Task: estimate the r²SCAN result for TlInF6 (Pmn21).
Answer: mass density 7.51 g/cm^3, energy relative to competing phases 12 meV/atom and cohesion energy 3.61 eV/atom

Q: What does r²SCAN+rVV10 give for the scandium aluminum selenide ScAlSe3 (R3m, no. 160)?
A: The mass density is 4.22 g/cm^3, the energy relative to competing phases is 25 meV/atom and the cohesion energy is 4.68 eV/atom.

Task: estimate the r²SCAN result for HgW6O18 (P6).
Answer: mass density 7.67 g/cm^3, energy relative to competing phases 18 meV/atom and cohesion energy 6.18 eV/atom

Q: What does r²SCAN give for Cl2CsF (R3m, no. 160)?
A: The mass density is 3.32 g/cm^3, the energy relative to competing phases is 33 meV/atom and the cohesion energy is 2.56 eV/atom.

Task: estimate the r²SCAN+rVV10 result for C4K3S (R-3m, no. 166).
Answer: mass density 1.73 g/cm^3, energy relative to competing phases 54 meV/atom, cohesion energy 5.03 eV/atom and Fermi-level density of states 0.17 per eV per atom

Q: What does r²SCAN give for layered perovskite IrO4Sr2?
A: The mass density is 7.38 g/cm^3, the energy relative to competing phases is 7 meV/atom, the cohesion energy is 5.35 eV/atom and the Fermi-level density of states is 0.33 per eV per atom.

Task: estimate the r²SCAN+rVV10 result for the beryllium telluride BeTe (P6_3mc, no. 186).
Answer: mass density 5.07 g/cm^3, energy relative to competing phases -459 meV/atom and cohesion energy 3.65 eV/atom
Measurements on BeTe (F-43m) find a density of 5.09 g/cm³ and a cohesive energy of 661 kJ/mol (heats of formation).

Q: What does r²SCAN+rVV10 give for Ca2F2O2 (P-1, no. 2)?
A: The mass density is 3.24 g/cm^3, the energy relative to competing phases is 26 meV/atom and the cohesion energy is 5.22 eV/atom.

Q: What does r²SCAN give for ZnBeS2 (I-42d)?
A: The mass density is 3.42 g/cm^3, the energy relative to competing phases is 13 meV/atom and the cohesion energy is 3.88 eV/atom.

Q: What does r²SCAN give for B2Ge2O7 (P-1, no. 2)?
A: The mass density is 4.67 g/cm^3 and the cohesion energy is 5.68 eV/atom.

Q: What does r²SCAN give for AlB6O18Sr6Y (R-3, no. 148)?
A: The mass density is 4.25 g/cm^3, the energy relative to competing phases is -20 meV/atom and the cohesion energy is 6.49 eV/atom.

Q: What does r²SCAN give for ZrSn2O6 (Cmmm)?
A: The mass density is 6.33 g/cm^3, the energy relative to competing phases is 28 meV/atom and the cohesion energy is 5.72 eV/atom.

Q: What does r²SCAN+rVV10 give for Ge4STe3 (R3m, no. 160)?
A: The mass density is 5.77 g/cm^3 and the cohesion energy is 3.41 eV/atom.

Q: What does r²SCAN+D4 give for the lithium silver telluride Li2Ag4Te3 (P2/c, no. 13)?
A: The mass density is 6.47 g/cm^3 and the energy relative to competing phases is 26 meV/atom.

Task: estimate the HSE06 result for Ra6Zr2Ti3SnO18 (P-3m1).
Answer: mass density 8.29 g/cm^3 and energy relative to competing phases 22 meV/atom

Q: What does r²SCAN give for chalcopyrite N2SiZn?
A: The mass density is 4.93 g/cm^3, the energy relative to competing phases is 7 meV/atom and the cohesion energy is 4.88 eV/atom.